DFT results

DFT-PBEsol run on HfTiN2 [P-6m2], +1% uniaxial strain along [1-100] finished: average transverse strain = -0.202 %
DFT (LDA) run on TiNiGe2Si2 [C2], at 5 GPa finished: average DOS within approximately ±0.2 eV of the Fermi level = 0.527 states/eV per atom
DFT-PBEsol run on CsHg4As3 [P4/mmm] (remark: doubtful: it relaxed to a cell whose proportions differ from the given one's by over 8%) finished: cell volume per atom = 25.1 Å^3/atom
DFT-PBEsol run on Al5C3N [P6_3/mmc, #194], ε = +2% along [0001], all other strain components zero finished: harmonic mean of the directional hole effective masses = 0.680 mₑ, E(ε) − E(0) = 4.269 meV per atom, uniaxial tensile stress (negative in compression) = 6.063 GPa
HSE06@PBE run on gallium niobate [Cmmm, #65], +1% isotropic strain within the (001) plane finished: theoretical band-gap energy = 3.45 eV
WC run on face-centered cubic magnesium metal finished: average DOS within approximately ±0.2 eV of the Fermi level = 0.470 states/eV per atom, Fermi-surface average of vF = 11.37 10⁵ m/s
SevenNet-l3i5 (machine-learned potential) run on In3PAsSb [P3m1, #156] finished: cell volume per atom = 30.9 Å^3/atom
DFT-PBE run on Ag2ClBr [P4/nmm] finished: theoretical band-gap energy = 0.71 eV